DFT results

Si(001)-2×1 surface without adsorbates, gain peak (mostly the symmetric Ge-H stretch of GeH3 bonded to Si) in the infrared difference spectrum (after less before, reacting groups only, field normal to the surface, 20 cm-1 line width) of the step GeH4(g) → GeH3* + H* (at the two atoms of one dimer (bare Si and bare Si)), computational cell 2.4 nm² in area by r2SCAN+rVV10 (remark: the product may have lower forms) -> harmonic vibrational frequency 2119 cm-1
m-HfO₂, defect pair of substitutional calcium on the hafnium site and substitutional carbon on the oxygen site (CaHf–CO), charge -1, at a 3-fold site of O, C1 symmetry, local vibrational mode: the only one by RPBE at r2SCAN's lattice (remark: its lab check passed, but had no case like this) -> harmonic frequency 878 cm-1